Computed values

Task: estimate the CCSD(T)//PBE0-D3(BJ) result for the gas-phase reaction Ge2H6 + H2O → GeH3(OH) + GeH4 (remark: not checked against measurements; the barrier from the reactants' complex may be much higher).
Answer: one-step activation enthalpy at 298 K relative to the separated reactants 200.9 kJ mol⁻¹

Task: estimate the transition-state theory on HSE06-D3(BJ)//r²SCAN+rVV10 result for RuO4 adsorbed on a full inhibitor layer of benzotriazole (bound by benzotriazole + OH* → C6H4N3* + H2O; 2.1 per nm²), less one molecule per cell, on amorphous SiO2 with 4.1 OH per nm² (1.45 nm² cell, gas at 10 Pa) (remark: not checked against measurements; one patch of a glass that a learned potential made; the reference layer relaxed to a lower form; the slab has a lower form; with estimated vibrations).
Answer: common logarithm of the fraction of sites occupied by the intact molecule at equilibrium at 250 °C, disregarding reactions -7.1

Task: estimate the PBEsol ΔSCF on r²SCAN+rVV10 geometries result for a C atom (bonded to 3 H and O) of intact adsorbed MeOH on a-Al2O3 (7.2 F/nm²) (adsorbed at an areal density of 0.90/nm²) (remark: its lab check passed, but had no case like this; one small patch, and a learned potential made the glass; the surface is metastable, as it has a lower form).
Answer: carbon 1s ionisation energy referred to the adsorbate-free surface's vacuum level after calibration against a single measured line 293.54 eV

Task: estimate the r²SCAN on HSE06 geometries result for a defect pair of a F interstitial defect and a F interstitial defect (F(i)–F(i)) in Ga1 In1 O4 Zn1 in P2/m, #10 (Ga and Zn ordered in rows, charge -1, spin 1/2, about Cs symmetry, nucleus: Zn with 6 O at 2.00 to 2.29 Å, 2.24 Å from the atom with the most spin) (remark: this charge is never the stable one; the isotropic part lacks core polarization).
Answer: isotropic hyperfine coupling constant of ⁶⁷Zn -24.9 MHz and ⁶⁷Zn dipolar hyperfine coupling T (A∥ = a_iso + 2T) -2.56 MHz

Q: What does r²SCAN+rVV10 give for a free-standing (101) slab of polar orthorhombic (Pca21) HfO2 with 8 cation layers (c-axis polarization, 1 HF added to each side of the slab, in-plane cell area 36 Å²) (remark: not checked against measurements)?
A: The mean bond length of F bound to 1 cation (at the polarization's positive face) is 1.95 Å, the mean Bader charge of F bound to 1 cation (at the polarization's positive face) is -0.74 e, the mean d(M–O_3c) at the P⁺ surface is 2.11 Å, the average Bader charge of 3-fold coordinated O on the positive polar surface is -1.30 e, the average M–(μ_2-OH) bond length at the P+ surface is 2.17 Å and the average Bader charge q_B of OH bridging 2 cations on the positively polarised face is -0.68 e.

Task: estimate the r²SCAN on r²SCAN+rVV10 geometries result for a Cl atom (no bond to the surface; accepting 2 H bonds from N, accepting an H bond from O) of reacted HCl (split into Cl (with no bond to the surface) and H (on N)) on amorphous Si2N2O with 1.7 NH2, 3.4 OH and 3.4 NH per nm² (coverage 0.85 per nm²) (remark: one small patch, and a learned potential made the glass; the surface is metastable, as it has a lower form; other products may be lower).
Answer: Cl Bader charge (ground state) -0.77 e, Bader charge on core-ionised Cl, counting the hole's positive charge 0.03 e and number of electrons gained by the adsorbate on core-hole formation from Bader analysis, which overestimates the charge transfer 0.20

Task: estimate the DLPNO-CCSD(T)/CBS//B3LYP-D4 plus ωB97M-V/SMD solvation result for the aqueous cleavage of the Si-Si bond of SiH2F-SiH3 (a cluster model of silicon) by F⁻ (3 further explicit waters, etchant at 1 mol/L, associative path) (remark: this method missed its lab check).
Answer: ΔG of the product complex vs. separated reactants (25 °C) -100.7 kJ mol⁻¹

Task: estimate the a collision-limit estimate on CCSD(T)//PBE0-D3(BJ) result for the gas-phase reaction Ga(OtBu) → Ga + OtBu (remark: not checked against measurements).
Answer: common logarithm of an upper bound on the high-pressure-limit rate constant in s⁻¹ at 200 °C -29.1, common logarithm of an upper bound on the high-pressure-limit rate constant in s⁻¹ at 300 °C -21.2 and common logarithm of an upper bound on the high-pressure-limit rate constant in s⁻¹ at 400 °C -15.6

Task: estimate the r²SCAN+rVV10 result for layered h-AlN (constrained flat) with 16.7% In on the cation sublattice and the dopants successively filling adjacent c-planes (fully relaxed Al40In8N48 supercell) (remark: not checked against measurements).
Answer: unit-cell edge length a 3.373 Å and unit-cell parameter c 4.322 Å

Task: estimate the PBE0-D3(BJ) on r²SCAN+rVV10 geometries result for the reaction B-C + NH3 → B-NH2 + H-C of one molecule with one B-C bond in a-SiBCN containing 8 at.% H (Si28B24N54C8H10 cell) (scissile bond 1.72 Å, one site picked for a low-lying TS, B reaction center bound to 1 N and 2 C, departing C bound to 4 B at 87°, 109° and 119° from the scissile bond) (remark: the glass is a bond-switching model; this glass's gap and easiest reactions may be those of defects).
Answer: calculated HOMO–LUMO gap at Γ of the initial molecule-free cell 3.82 eV, calculated Γ-point electronic gap of the cell in the initial state (molecule in place, not yet reacted) 3.77 eV, calculated zone-centre energy gap of the cell at the reaction's saddle point 3.34 eV and calculated zone-center band gap of the reacted supercell 3.75 eV

Task: estimate the ωB97M-V//ωB97X-D3(BJ) result for the vapor-phase elimination of atomic O from MoOCl4 to give MoCl4 (remark: not checked against measurements; unsure, as CCSD(T) disagrees).
Answer: bond cleavage energy at 0 K 4.34 eV

Task: estimate the r2SCAN result for Al on In's site next to C on O's site in bixbyite In2O3 in Ia-3 (charge +2, C1 symmetry, local vibrational mode: the highest of 7) (remark: its lab check passed, but had no case like this; the structure may be metastable in r2SCAN).
Answer: harmonic wavenumber 1398 1/cm and harmonic LVM frequency (defect carbon as ¹³C instead of ¹²C) 1364 1/cm

Q: What does transition-state theory on ωB97M(2)//PBE0-D3(BJ) give for the gas-phase reaction TaCl4(NHiPr) → TaCl4(NH2) + propene (remark: not checked against measurements)?
A: The log10 k_uni (s⁻¹) in the high-pressure limit at 200 °C is -11.7, the log10 k_uni (s⁻¹) in the high-pressure limit at 300 °C is -7.2 and the log10 k_uni (s⁻¹) in the high-pressure limit at 400 °C is -4.0.

Q: What does HISS give for near-interfacial V_O in an amorphous Al2O3/InGaZn4O7 bilayer, both layers amorphous (1.0 Å from interface 1 in a-InGaZn4O7, coordinated by 1 Al, 2 Ga and 1 Zn) (remark: one site in one model; not converged with the cell's size; a lower structure may be missing; the same calculation in HSE06 missed its lab check)?
A: The U_eff (q = +1) is -1.49 eV.

Task: estimate the r2SCAN result for a Zn atom (bonded to 4 O; 3.08 Å from the defect) at an O vacancy holding one H (charge -1; as H on metal; the missing O was bonded to 2 Ga and 1 Zn; nearest metals Ga at 1.9 Å, Zn at 1.9 Å, Ga at 2.4 Å, Zn at 3.2 Å and Ga at 3.3 Å) in a-Ga-Zn-O (cation ratio Ga:Zn = 1:1) (remark: not checked against measurements; a learned potential made the glass; metals trap two of the electrons, and in HSE06 such forms are almost never as stable as charge +1; without the cell's charged background, about 0.2 eV higher per unit of positive charge; with the core hole its sign may differ).
Answer: initial-state ΔBE(Zn 1s) vs. the Zn mean in the defect-free film 0.26 eV and initial-state contribution to the Zn 1s binding energy shift, referenced to the same atom with no defect present 0.13 eV

Task: estimate the rev-vdW-DF2 result for loss of one F atom from adsorbed SiF2N(CH3)2 to the surface, forming SiFN(CH3)2* and F*, on Si-terminated CoSi2(111).
Answer: silicon-fluorine distance in the activated complex (bond being broken) 2.31 Å, imaginary frequency of the transition state (magnitude, rigid slab) 157 1/cm, net Bader charge of the adsorbate at the transition state -0.62 e and ΔE_ZPE‡ for the forward reaction -0.05 eV